Computed values

r²SCAN gives B2 LuAg a density of 10.55 g/cm³, a cohesive energy of 3.90 eV/atom and a states at Fermi level of 0.531 per eV per atom.
r2SCAN+rVV10 predicts that Ga5As3Te3 (Pc) has a net magnetic moment of 0.0 μB/atom.
r²SCAN gives Ba3Fe3N5 (P-1) a largest atomic moment of 2.75 μB, a magnetisation of 0.00 T and a size of the spin polarisation at Fermi level of 0.00 %.
RPBE gives the (0001) surface of Hf6CO (P-31c) an adsorption energy of H by RPBE of -1.017 eV.
r²SCAN predicts that La4Ag (I4/m) has a density of 6.52 g/cm³, an energy above competing phases of 5 meV/atom, a cohesive energy of 3.82 eV/atom and a states at Fermi level of 1.24 per eV per atom.
r²SCAN predicts that a neutral nitrogen vacancy defect (Vac_N) in Hf2AgN (Cmcm) has a change of the net moment by a vacancy of 0.00 μB.
HSE gives Sr3Ga2N4 (C2/c) a computed band gap of 2.7 eV.
r2SCANh predicts that MgTeO4 (P21/c) has a computed least direct gap of 3.23 eV, a density of 5.42 g/cm³ and an energy above competing phases of -53 meV/atom.